According to GGA-PBEsol, RePt2SSe5 [P3m1] has a net spin moment of 0.12 μ_B/atom. According to GGA-PBEsol, Fe2CoMn3 [P2/m] (at 8 GPa) has a net spin moment of 0.00 μ_B/atom.